trigonal V<sub>4</sub>Au<sub>2</sub>C<sub>3</sub> [P-3m1], (0001) surface by r2SCAN → surface energy 0.93 J/m²
GdAl23Si6O48 [Pm], (001) surface by r2SCAN → surface energy 1.11 J/m²
tetragonal Y<sub>5</sub>Ta<sub>2</sub>N<sub>5</sub> [I4/mmm] by r2SCAN → net moment 0.00 μB per atom
MoBAs [Cmmm] by r2SCAN → volume 14.3 Å³ per atom
hexagonal LaMgCu [P-62m] by r2SCAN → shear modulus 15 GPa, Young's modulus 42 GPa
tetragonal Ti<sub>4</sub>CuAl<sub>11</sub> [I4/mmm], (111) surface by r2SCAN → work function 4.51 eV
ScCu2As2 [P-3m1] by r2SCAN+rVV10 → calculated band gap 0.00 eV
tetragonal Ti<sub>2</sub>NbN<sub>3</sub> [P4/nmm], (110) surface by r2SCAN → surface energy 1.35 J/m²
Y3Ge4 [Cmcm] by r2SCAN → net moment 0.00 μB per atom
langasite-type STGS, (10-10) surface, against: SiC by r2SCAN → semilocal ionisation energy 7.23 eV, semilocal electron affinity 2.54 eV
half-Heusler MnCoSb by r2SCAN → largest atomic moment 3.69 μB, magnetisation 0.73 T, size of the spin polarisation at Fermi level 68 %, lead of parallel spins over the best other order 9 meV per magnetic atom [lab value: saturation moment per atom 1.33 μB (C1b)]
AuInSe2 [I-42m], temperature: 300, carriers: electrons, doping: 19 by r2SCAN → polar phonon's effective energy 15 meV, longitudinal modulus, as AMSET was given it 34 GPa